With r2SCAN+rVV10, we obtain for CsRb2CdBr5 (space group I4/mcm) a VB1–VB2 splitting of 0.01 eV.

With r2SCAN+rVV10, we obtain for As2Cd (space group P41212, No. 92) a VB1–VB2 splitting of 0.00 eV.

Calculations on Ba5O2P2 (space group Ima2, No. 46) with r2SCAN+rVV10 yield a VB1–VB2 splitting of 0.04 eV.

Calculations on BaAlH4I (space group C2/m) with r2SCAN yield a VB1–VB2 splitting of 0.31 eV.